Computed values

## LaRh₆Sn₄ (P6̄m2, No. 187), In-on-Sn substitution (6-fold site), with 25% indium
rev-vdW-DF2 results
N(E) within ~0.4 eV of EF: 0.573 states/eV per atom

## double perovskite MgNd₂TiO₆, (010) surface, d_slab = 5.6 Å
DFT-PBEsol results
conduction band minimum below the vacuum level: 3.46 eV

## Cu₂GaAsSe₄ (I4̄2m, No. 121), (100) surface, d_slab = 14.2 Å
N12-SX results
conduction band minimum below the vacuum level: 4.26 eV

## MgCu5 (P6/mmm), neutral Cu vacancy (8-fold site), 36-atom cell, Cu-rich
TM results
remark: doubtful: it includes the strain energy of another functional's geometry
energy of formation: 1.13 eV

## Y₂FeNiGe₄ (Amm2, No. 38), (010) surface, d_slab = 8.2 Å
DFT-HSE06 results
remark: doubtful: the cells may differ in a second way, such as a distortion that only some of them made, so their differences needn't come from the stated change
workfunction: 3.90 eV

## Au₄Ga₃Sb₃ (P3m1, No. 156), In-on-Au substitution (site 3 of 4), site fraction 1/12
MACE-MPA-0 (machine-learned potential) results
substitution energy: 0.61 eV

## molybdic anhydride-II, In-on-Mo substitution, site fraction 1/8
SOGGA11 results
net magnetic moment of the simulation cell (spin only): 3 μ_B
maximum spin magnetic moment on a single atom: 1.287 μ_B

## MgHgS2 (Pmn21)
mBEEF results
remark: doubtful
mh* (harmonic average over directions): 0.700 m₀

## HfPtTe₄ (P3̄m1, No. 164)
rVV10 results
remark: doubtful
N(E) within ~0.4 eV of EF: 0.288 states/eV per atom

## C15 ZrCr2 (Fd-3m), neutral Zr-on-Cr antisite, 24-atom cell
DFT-PBEsol results
N(E) within ~0.4 eV of EF: 0.918 states/eV per atom

## orthorhombic lanthanum indium oxide (Pnma, No. 62), Re-on-In substitution, with 25% rhenium
DFT-HSE06 results
computed widest gap in the density of states around EF: 2.024 eV
computed energy of the lowest unoccupied state relative to the highest occupied state: 1.405 eV
net magnetic moment of the simulation cell (spin only): 2 μ_B

## Ca₄SnP (P4/mmm, No. 123), (101) surface, d_slab = 12.3 Å
DFT-HSE06 results
workfunction: 2.04 eV

## Cu₂HgSnS₂Se₂ (Fmm2, No. 42)
MS-B86bl results
remark: doubtful: it includes the strain energy of another functional's geometry
enthalpy of formation: -0.19 eV/atom

## Cr₄Fe (C2/m, No. 12)
MEAM (force field) results
G_Hill: 102.5 GPa
E_VRH: 260.7 GPa
Voigt-Reuss-Hill Poisson ratio ν_VRH: 0.271
polycrystalline longitudinal elastic wave velocity vl: 6.666 km s⁻¹
S-wave velocity of the polycrystalline material: 3.733 km s⁻¹
Debye temperature from elastic constants: 541.7 K

## RuAgCu2 (P3m1), (11-20) surface, 5.3 Å film
DFT-PBEsol results
specific surface energy: 1.78 J/m^2

## InGa₃As₄ (Amm2, No. 38)
PET-OMat-S+D3(BJ) (machine-learned potential) results
enthalpy of formation: -0.16 eV/atom

## tungstia (Pm3̄m, No. 221)
DFT-PBEsol results
G_Hill: 130.2 GPa
E_VRH: 332.2 GPa
C11: 647.8 GPa
C12: 45.60 GPa
C44: 68.40 GPa
Voigt-Reuss-Hill Poisson ratio ν_VRH: 0.275

## Ru₃AuAl₄ (Pmmm, No. 47), Ge-on-Al substitution (next to 6 Al and 8 Ru), site fraction 1/16
DFT-PBEsol results
N(E) within ~0.4 eV of EF: 0.223 states/eV per atom

## tribarium silicate (P4̄3m, No. 215), Sb-on-Si substitution, site fraction 1/4
DD-r²SCANH results
remark: doubtful
computed widest gap in the density of states around EF: 2.568 eV

## L10 FeNi (P4/mmm), (110) surface, 3.5 Å film
PBEsol+SOC results
specific surface energy: 2.68 J/m^2

## Au₉CuIn₂ (P4/mmm, No. 123), neutral interstitial Au, relative to the pure elements, supercell of 24 atoms
MS-PBEl results
remark: doubtful: it includes the strain energy of another functional's geometry
energy of formation: 1.96 eV

## Na₂LiTlCl₆ (R3, No. 146)
DD-r²SCANH results
remark: doubtful
computed widest gap in the density of states around EF: 5.587 eV

## In₂Al₃P₃As₂ (Cm, No. 8)
DFT-HSE06 results
enthalpy of formation: -0.54 eV/atom

## AgIn₃As₂Se₂ (P4̄m2, No. 115), Te-on-As substitution, site fraction 1/8
DFT-PBEsol results
computed energy of the lowest unoccupied state relative to the highest occupied state: 0.000 eV